{"formula": "AlNb₅Sn₂", "sg": "I4/mcm", "xc": "GGA-PBE", "net moment [μB/atom]": 0.0}
{"formula": "3R-NbSe₂", "xc": "vdW-DF-cx", "net moment [μB/atom]": 0.0}
{"formula": "Hf₆Lu₂Sc", "sg": "C2/m", "xc": "r²SCAN", "net moment [μB/atom]": 0.0}
{"formula": "FeSbSc", "sg": "Pnma", "xc": "r²SCAN", "net moment [μB/atom]": 0.7}
{"formula": "double perovskite MoNiO₆Sr₂", "sg": "I4/m", "xc": "r2SCAN+rVV10", "net moment [μB/atom]": 0.0}
{"formula": "Na5Mn5P4N", "sg": "Pmmn", "xc": "r²SCAN", "net moment [μB/atom]": 0.0}
{"formula": "Ba₂FeMnO₆", "sg": "R-3m", "xc": "r2SCAN+U", "net moment [μB/atom]": 0.4}
{"formula": "TbCoSi2", "sg": "Cmcm", "xc": "GGA-PBE", "remark": "4f moments left out", "net moment [μB/atom]": 0.0}
{"formula": "Pd₂Si₂U", "sg": "I4/mmm", "xc": "GGA-PBE", "net moment [μB/atom]": 0.0}
{"formula": "AlF₄Li", "sg": "Pnc2", "xc": "r²SCAN", "net moment [μB/atom]": 0.0}
{"formula": "B₄CoNb₃", "sg": "Immm", "xc": "GGA-PBE", "net moment [μB/atom]": 0.0}
{"formula": "WICl2", "sg": "Amm2", "xc": "HSE06+D3", "net moment [μB/atom]": 0.0}
{"formula": "Ga₂LaSi₂", "sg": "R-3m", "xc": "r²SCAN", "net moment [μB/atom]": 0.0}
{"formula": "F₃Ni", "sg": "R-3", "xc": "r2SCAN+rVV10", "net moment [μB/atom]": 0.2}
{"formula": "Cs2MnPdCl6", "sg": "P4/mmm", "xc": "r2SCAN+U", "net moment [μB/atom]": 0.0}
{"formula": "FeMnO₆SrY", "sg": "Pc", "xc": "r2SCAN+U", "net moment [μB/atom]": 0.0}